| Compound | Space group | Case | Method | Remark | Isotropic ¹⁷⁷Hf hyperfine coupling a [MHz] | Axial ¹⁷⁷Hf hyperfine coupling b (A∥ = a + 2b) [MHz] |
|---|---|---|---|---|---|---|
| monoclinic HfO2 | P21/c | interstitial N next to interstitial N, charge -1, spin 1/2, about Ci symmetry, nucleus: Hf with 7 O at 2.04 to 2.28 Å and 1 N at 2.43 Å, 2.43 Å from the atom with the most spin, mean of 2 alike | HSE06 hybrid DFT | hardly checked against measurements for such a metal; the orbital term is left out, and may be large; the isotropic part lacks core polarization | 23.3 | 2.82 |